1. the reaction Mo((CH3)3CN)2(N(CH3)2)2* → Mo((CH3)3CN)2(CH3NCH2)(N(CH3)2)* + H* on Mo(110) precovered with 24.0 B per nm², 1.75 nm² cell: harmonic transition-state theory on RPBE//rev-vdW-DF2 (remark: the barrier may be too high, as the path starts above the reactants' lowest state; the search may have missed a lower arrangement of the layer) log10 of the forward rate constant in s⁻¹ at 200 °C -3.3, log10 of the forward rate constant in s⁻¹ at 300 °C -0.5, log10 of the forward rate constant in s⁻¹ at 400 °C 1.5, log10 k_b (s⁻¹ per site, unit coverages) at 300 °C 6.5, log10 of the reactive sticking coefficient at 300 °C -16.4
2. BHOC(CF3)(CHC(CF3)(O))_ad → hfac_ad + BH_ad at the rhodium (111) surface, hfac: hexafluoroacetylacetonate: harmonic transition-state theory on RPBE//rev-vdW-DF2 log10 of the forward rate constant in s⁻¹ at 200 °C -1.4, log10 of the forward rate constant in s⁻¹ at 300 °C 1.2, log10 of the forward rate constant in s⁻¹ at 400 °C 3.0, log10 k_b (s⁻¹ per site, unit coverages) at 300 °C 6.3
3. elementary step MoO2Br* + * → MoO2* + Br* on tetragonal MoSi2(112) with Si termination: harmonic transition-state theory on r²SCAN+rVV10//rev-vdW-DF2 (remark: the same calculation in rev-vdW-DF2 missed its lab check on barriers; the surface itself rearranges) log10 of the forward rate constant in s⁻¹ at 200 °C 9.9, log10 of the forward rate constant in s⁻¹ at 300 °C 10.3, log10 of the forward rate constant in s⁻¹ at 400 °C 10.6
4. reaction Ru(chd)(CO)3* → Ru(cyclo[CH2CHCHCHCHCH])(CO)3* + H* on Ru(10-11), chd: 1,3-cyclohexadiene: harmonic transition-state theory on optB88-vdW//rev-vdW-DF2 (remark: the same calculation in rev-vdW-DF2 missed its lab check on barriers) log10 of the forward rate constant in s⁻¹ at 200 °C 10.3, log10 of the forward rate constant in s⁻¹ at 300 °C 10.8, log10 of the forward rate constant in s⁻¹ at 400 °C 11.1, log10 k_b (s⁻¹ per site, unit coverages) at 300 °C 5.9, log10 of the reactive sticking coefficient at 300 °C 0.0
5. reaction Ni(CH2CHCH2)(Cp)* + H* → Ni(CH2CHCH2)* + CpH* on Ni/Si-terminated NiSi(111): harmonic transition-state theory on optB88-vdW//rev-vdW-DF2 (remark: the same calculation in rev-vdW-DF2 missed its lab check on barriers; the path may rise further; the barrier may be far too high, as the path may not begin at the reactant's lowest pose; only an estimate, as no saddle converged) lg(k_f/s⁻¹) at 200 °C, site-normalised, unit coverages -5.0, lg(k_f/s⁻¹) at 300 °C, site-normalised, unit coverages -1.8, lg(k_f/s⁻¹) at 400 °C, site-normalised, unit coverages 0.4, log10 k_b (s⁻¹ per site, unit coverages) at 300 °C -15.7
6. surface reaction Al(CH3)3(ads) + RuCl4(ads) → Al(CH3)3Cl(ads) + RuCl3(ads) on Al-terminated RuAl(100): harmonic transition-state theory on optB88-vdW//rev-vdW-DF2 (remark: the same calculation in rev-vdW-DF2 missed its lab check on barriers; close to its periodic image, so may depend on the cell's size; further bonds break past the saddle) lg(k_f/s⁻¹) at 200 °C, site-normalised, unit coverages 6.0, lg(k_f/s⁻¹) at 300 °C, site-normalised, unit coverages 7.1, lg(k_f/s⁻¹) at 400 °C, site-normalised, unit coverages 7.8
7. the reaction TiCl4* → TiCl3* + Cl* on Si-terminated C54-TiSi2(111): harmonic transition-state theory on r²SCAN+rVV10//rev-vdW-DF2 (remark: the same calculation in rev-vdW-DF2 missed its lab check on barriers) log10 of the forward rate constant in s⁻¹ at 200 °C 10.2, log10 of the forward rate constant in s⁻¹ at 300 °C 10.6, log10 of the forward rate constant in s⁻¹ at 400 °C 10.9, log10 k_b (s⁻¹ per site, unit coverages) at 300 °C 9.4, log10 of the reactive sticking coefficient at 300 °C -0.1
8. the reaction CHCCC* → CHC* + C2* on Al-terminated Al3Ta(110): harmonic transition-state theory on r²SCAN+rVV10//rev-vdW-DF2 (remark: the same calculation in rev-vdW-DF2 missed its lab check on barriers) log10 of the forward rate constant in s⁻¹ at 200 °C -5.2, log10 of the forward rate constant in s⁻¹ at 300 °C -2.0, log10 of the forward rate constant in s⁻¹ at 400 °C 0.2, log10 k_b (s⁻¹ per site, unit coverages) at 300 °C 2.5
9. *CH3CH → *CH3C + *H on Al3Ti(110) (Al-terminated): harmonic transition-state theory on RPBE//rev-vdW-DF2 log10 of the forward rate constant in s⁻¹ at 200 °C 7.8, log10 of the forward rate constant in s⁻¹ at 300 °C 8.7, log10 of the forward rate constant in s⁻¹ at 400 °C 9.4, log10 k_b (s⁻¹ per site, unit coverages) at 300 °C 11.2
10. reaction Ir(EtCp)(cod)* + O* → Ir(EtCp)* + cyclo[CH(O)CH2CH2CHCHCH2CH2CH]* on Ir(111), cod: 1,5-cyclooctadiene: harmonic transition-state theory on RPBE//rev-vdW-DF2 (remark: the path may rise further; only an estimate, as no saddle converged) lg(k_f/s⁻¹) at 200 °C, site-normalised, unit coverages 3.5, lg(k_f/s⁻¹) at 300 °C, site-normalised, unit coverages 4.9, lg(k_f/s⁻¹) at 400 °C, site-normalised, unit coverages 5.9, log10 k_b (s⁻¹ per site, unit coverages) at 300 °C -1.1
11. surface reaction C2H5* → CH3CH* + H* on the Al-terminated γ-TiAl(110) surface: harmonic transition-state theory on r²SCAN+rVV10//rev-vdW-DF2 (remark: the same calculation in rev-vdW-DF2 missed its lab check on barriers; the slab's lower magnetic state isn't used) log10 of the forward rate constant in s⁻¹ at 200 °C 6.7, log10 of the forward rate constant in s⁻¹ at 300 °C 7.7, log10 of the forward rate constant in s⁻¹ at 400 °C 8.4, log10 k_b (s⁻¹ per site, unit coverages) at 300 °C 1.9
12. the reaction CH3CH(CH3)NCH* → CH3CH(CH3)N* + CH* on Al/Ni-terminated NiAl(110): harmonic transition-state theory on RPBE//rev-vdW-DF2 log10 of the forward rate constant in s⁻¹ at 200 °C 0.9, log10 of the forward rate constant in s⁻¹ at 300 °C 3.0, log10 of the forward rate constant in s⁻¹ at 400 °C 4.5, log10 k_b (s⁻¹ per site, unit coverages) at 300 °C 1.1
13. elementary step BH2OC(CH3)(CHC(CH3)(O))(ads) → acac(ads) + BH2(ads) on the Co(0001) surface, acac: acetylacetonate: harmonic transition-state theory on r²SCAN+rVV10//rev-vdW-DF2 (remark: the same calculation in rev-vdW-DF2 missed its lab check on barriers) log10 of the forward rate constant in s⁻¹ at 200 °C 4.1, log10 of the forward rate constant in s⁻¹ at 300 °C 5.7, log10 of the forward rate constant in s⁻¹ at 400 °C 6.9, log10 k_b (s⁻¹ per site, unit coverages) at 300 °C 8.0, log10 of the reactive sticking coefficient at 300 °C 0.0
14. HCOOH* + O* -> HCOO* + OH* on W (110): harmonic transition-state theory on RPBE//rev-vdW-DF2 lg(k_f/s⁻¹) at 200 °C, site-normalised, unit coverages 8.9, lg(k_f/s⁻¹) at 300 °C, site-normalised, unit coverages 9.6, lg(k_f/s⁻¹) at 400 °C, site-normalised, unit coverages 10.1, log10 k_b (s⁻¹ per site, unit coverages) at 300 °C 11.9
15. H2O + Cl → HCl + OH reaction with all species adsorbed on Al/Rh-terminated RhAl(110): harmonic transition-state theory on rev-vdW-DF2 (remark: this method missed its lab check on barriers) lg(k_f/s⁻¹) at 200 °C, site-normalised, unit coverages 3.6, lg(k_f/s⁻¹) at 300 °C, site-normalised, unit coverages 5.4, lg(k_f/s⁻¹) at 400 °C, site-normalised, unit coverages 6.6, log10 k_b (s⁻¹ per site, unit coverages) at 300 °C 11.3
16. the reaction RuF3* → RuF2* + F* on Ru/Si-terminated CsCl-type RuSi(110): harmonic transition-state theory on RPBE//rev-vdW-DF2 log10 of the forward rate constant in s⁻¹ at 200 °C 11.6, log10 of the forward rate constant in s⁻¹ at 300 °C 11.9, log10 of the forward rate constant in s⁻¹ at 400 °C 12.1, log10 k_b (s⁻¹ per site, unit coverages) at 300 °C 7.5
17. elementary step CH3O* + * → CH3* + O* on tetragonal WSi2(112) with Si termination: harmonic transition-state theory on optB88-vdW//rev-vdW-DF2 (remark: the same calculation in rev-vdW-DF2 missed its lab check on barriers; the surface itself rearranges) log10 of the forward rate constant in s⁻¹ at 200 °C -5.8, log10 of the forward rate constant in s⁻¹ at 300 °C -2.4, log10 of the forward rate constant in s⁻¹ at 400 °C 0.0, log10 k_b (s⁻¹ per site, unit coverages) at 300 °C -11.6
18. the reaction HF* → F* + H* on Si-terminated CoSi2(111): harmonic transition-state theory on RPBE//rev-vdW-DF2 log10 of the forward rate constant in s⁻¹ at 200 °C 7.9, log10 of the forward rate constant in s⁻¹ at 300 °C 8.6, log10 of the forward rate constant in s⁻¹ at 400 °C 9.0, log10 k_b (s⁻¹ per site, unit coverages) at 300 °C 0.6, log10 of the reactive sticking coefficient at 300 °C -4.7
19. splitting of surface-bound SiCl3N(C(CH3)(NCH(CH3)2))(CH(CH3)2) into surface-bound SiCl3 and N,N'-diisopropylacetamidinate fragments on the Si-terminated (111) face of NiSi2, iPr-amd: N,N'-diisopropylacetamidinate: harmonic transition-state theory on RPBE//rev-vdW-DF2 (remark: a lower, chelated state may have been missed; the saddle is mainly another motion than the bond's breaking; the reactant is unbound in this method, so this means little) log10 of the forward rate constant in s⁻¹ at 200 °C -5.7, log10 of the forward rate constant in s⁻¹ at 300 °C -2.8, log10 of the forward rate constant in s⁻¹ at 400 °C -0.8
20. the reaction CH3C(O)2CHC(CH3)O* → CH3C(CH)O* + CH3C(O)O* on Cu(111): harmonic transition-state theory on r²SCAN+rVV10//rev-vdW-DF2 (remark: the same calculation in rev-vdW-DF2 missed its lab check on barriers) log10 of the forward rate constant in s⁻¹ at 200 °C 9.2, log10 of the forward rate constant in s⁻¹ at 300 °C 10.0, log10 of the forward rate constant in s⁻¹ at 400 °C 10.5, log10 k_b (s⁻¹ per site, unit coverages) at 300 °C 0.7
21. the reaction CH3NCH2* → CH2NCH2* + H* on N/Ti-terminated TiN(100): harmonic transition-state theory on rev-vdW-DF2 (remark: this method missed its lab check on barriers) log10 of the forward rate constant in s⁻¹ at 200 °C 3.4, log10 of the forward rate constant in s⁻¹ at 300 °C 4.9, log10 of the forward rate constant in s⁻¹ at 400 °C 5.9, log10 k_b (s⁻¹ per site, unit coverages) at 300 °C 11.4, log10 of the reactive sticking coefficient at 300 °C -3.3